Within PBEsol+DMFT, Ti<sub>3</sub>CrN<sub>4</sub> (Cmmm) is found to have a long-time d-shell moment in the paramagnet (maximum over sites) of 1.473 Bohr magnetons, a largest equal-time local magnetic moment of any d shell of 2.224 Bohr magnetons and an effective mass enhancement of 2.673.
Within HSE06, Ga<sub>2</sub>B<sub>2</sub>As<sub>3</sub>Sb (P1) is found to have a calculated energy gap of 0.44 eV.
A (110) film of BaGa2Al4 (about 9 Å thick (on the ordered crystal's own axes), with In for the outermost Ga) was studied in MS-B86bl (remark: doubtful), where its average DOS within approximately ±0.2 eV of the Fermi level equals 0.364 states/eV per atom.
Within MS-B86bl, a (11-20) slab of SrBeAsH (P3m1) (7.9 Å thick layer) is found to have a CBM depth below vacuum of 2.41 eV.
Within LDA, Cu<sub>9</sub>AlIn<sub>2</sub> (Immm) is found to have an average DOS within approximately ±0.4 eV of the Fermi level of 0.262 states/eV per atom.
Within r²SCAN+D3(BJ)-ATM, CuCdAlS<sub>3</sub> (Cm) (remark: doubtful: it includes the strain energy of another functional's geometry) is found to have a formation energy per atom of -0.94 eV atom⁻¹.
Within GAM, Rh3Co7 (Amm2) is found to have an average DOS within approximately ±0.2 eV of the Fermi level of 0.849 states/eV per atom, a DOS spin polarization near E<sub>F</sub> of -64.77 % and a largest on-site spin moment of 1.929 Bohr magnetons.
Within HSE06, Nb3Mo3AgAl (R3) is found to have a formation energy per atom of 0.06 eV atom⁻¹.
Within HSE06, the point defect Al<sub>Ge</sub> (site 1 of 3) in GeSiCSn (Cm) (on 1 of 6 sublattice sites) is found to have an average DOS within approximately ±0.4 eV of the Fermi level of 0.079 states/eV per atom.
A (11-20) slab of WMoCr (P3m1) (8.6 Å thick layer) was studied in HSEsol+SOC (remark: doubtful: it includes the strain energy of another functional's geometry), where its surface energy γ equals 3.81 J/m².
Within GAM, a (11-20) slab of Ge<sub>3</sub>Si<sub>2</sub>C (P3m1) (3.7 Å thick layer) is found to have an IP of 4.70 eV.
The (10-10) surface of CsH (P63/mmc) (11.2 Å film) was studied in LDA, where its CBM depth below vacuum equals 0.69 eV.